Calculated properties

With PBEsol, we obtain for neutral iridium on the tungsten site (site 2 of 2) in WIrRh2 (Amm2, no. 38) (32-atom cell, μ_i = μ_i(pure element)) a formation energy E_f of 1.7 eV.
With PBEsol, we obtain for RuRhCr2P4 (Pm, no. 6) (remark: not the ground state) a ν_VRH of 0.265, a longitudinal wave velocity of the polycrystalline aggregate of 6.827 km/s, a transverse acoustic velocity v_T in polycrystalline form of 3.859 km/s and a Debye temperature (elastic) of 549.5 K.
Calculations on the (001) surface of RuBiO4 (P21/c, no. 14) (11.0 Å slab) with HSE06 yield a density of states N(E) averaged over approximately E_F ± 0.2 eV of 0.156 states/eV per atom.
With r2SCAN, we obtain for RbAlPH (P63mc) a m_e* of 0.43 m_e.
With PBEsol, we obtain for substitutional iridium on the niobium site in CrB-type niobium monoboride (Cmcm, no. 63) (1-in-14 replacement) a density of states N(E) averaged over approximately E_F ± 0.4 eV of 0.328 states/eV per atom.
With r2SCAN, we obtain for Cu substituting for Pt (site 2 of 3) in Sr2Pt4Zn3Al (P-4m2) (5% Cu) a density of states N(E) averaged over approximately E_F ± 0.4 eV of 0.338 states/eV per atom.
With LDA, we obtain for the (10-10) surface of Sc3Ga4Ge2 (P-62m, no. 189) (11.9 Å slab) a vacuum work function of 3.7 eV.
Calculations on In5GeS4 (I4/m, no. 87) with AM05 yield a density of states N(E) averaged over approximately E_F ± 0.4 eV of 0.253 states/eV per atom.
With PBEsol, we obtain for BaFeNiP2 (Imm2, no. 44) a density of states N(E) averaged over approximately E_F ± 0.4 eV of 0.671 states/eV per atom and a maximum spin magnetic moment on a single atom of 1.131 μB.
With HSE12s, we obtain for Hf15PdN16 (Fmm2, no. 42) a density of states N(E) averaged over approximately E_F ± 0.4 eV of 0.235 states/eV per atom.
Calculations on a neutral Sb vacancy in Ga4PAs2Sb (Amm2) (32-atom cell, from the pure elements) with AM05 (remark: doubtful: it includes the strain energy of another functional's geometry) yield a formation energy E_f of 2.0 eV.
Calculations on a nanosheet of RhNbSe2Te2 (Pm, no. 6) (1 ML) with HSE06+D3(BJ) (remark: doubtful) yield an E_vac − E_VBM of 5.5 eV.
Calculations on the (10-10) surface of Sc2Fe3Al (P63/mmc) (4.3 Å film) with r2SCAN yield a density of states N(E) averaged over approximately E_F ± 0.2 eV of 0.818 states/eV per atom, a near-E_F spin polarization of -28.98 % and a maximum spin magnetic moment on a single atom of 2.744 μB.
Calculations on the (100) surface of eta-uranium trioxide (13.0 Å slab) with PBEsol yield an E_vac − E_VBM of 7.0 eV.
Calculations on the (101) surface of Hf5Ru4Ni (P4/mmm, no. 123) (12.5 Å slab) with r2SCAN yield a theoretical bandgap energy of 0.0 eV.
With PBEsol, we obtain for Na2AgCl3 (I4/mmm) a second-order elastic constant C13 of 20.92 GPa, a second-order elastic constant C33 of 64.72 GPa, a second-order elastic constant C44 of 10.13 GPa, a ν_VRH of 0.327, a longitudinal wave velocity of the polycrystalline aggregate of 3.951 km/s and a transverse acoustic velocity v_T in polycrystalline form of 2.005 km/s.